DFT results

monoclinic KHC5O4S2 (P2_1/c, #14) by r2SCAN+rVV10 → quadrupole coupling size (H) 0.063 MHz, highest NQR line (H) 0.054 MHz
orthorhombic Ga2InSr (Pnma, #62) by DFT-r2SCAN → colour CIELAB (L*) 81, colour CIELAB (a*) -1, colour CIELAB (b*) 0.00, colour CIELAB (C*) 1
orthorhombic GeInRbTe3 (Cmcm, #63) by r2SCAN+rVV10 → quadrupole coupling size (In) 140 MHz, highest NQR line (In) 22.8 MHz, field gradient Vzz (Ge) 2.53 ×10²¹ V/m², field gradient's asymmetry (Ge) 0.16, quadrupole coupling size (Ge) 12.0 MHz, highest NQR line (Ge) 1.99 MHz
orthorhombic GePt5Zn2 (Pbam, #55) by DFT-r2SCAN → unscreened plasma energy of free electrons 3.13 eV, least unscreened plasma energy over polarisations 2.72 eV, lowest plasmon 18.51 eV, plasmonic quality −ε1/ε2 at 633 nm 0.45, sunlight absorbed by an opaque piece 36 %, daylight through a 10 nm film 19 %
monoclinic Cs3PaPb2Te6 (C2/m, #12) by r2SCAN+rVV10 → electrons per atom (filled shells, Pa 5f) 1.7, band centre from the valence band top (filled shells, Pa 5f) -0.69 eV, electrons per atom (filled shells, Te 5s) 1.7, band centre from the valence band top (filled shells, Te 5s) -9.99 eV, electrons per atom (filled shells, Te 5p) 4.6, band centre from the valence band top (filled shells, Te 5p) -1.36 eV
trigonal AlO6PuSr (P-31c, #163) by r2SCAN+U → net magnetic moment 0.11 μB per atom
orthorhombic OPY2 (Pmmn, #59) by DFT-r2SCAN → nearest neighbours (Y–O) 2.23 Å, nearest neighbours (Y–P) 2.85 Å
ThCr2B6 (Immm) by DFT-r2SCAN → absorption of a small sphere in water (400 to 700 nm) 17 μm²/μm³, absorption of a small sphere in water (700 to 1350 nm) 4.8 μm²/μm³